Sc2CuAl3 (Cm)
functional: HSE06
θD from the mean sound velocity: 524.9 K

potassium cyanide (Pmmn), sheared by +2.25% between the [001] and [100] axes
functional: r²SCAN
remark: without LO-TO splitting
highest optical phonon frequency at Γ: 2143 cm-1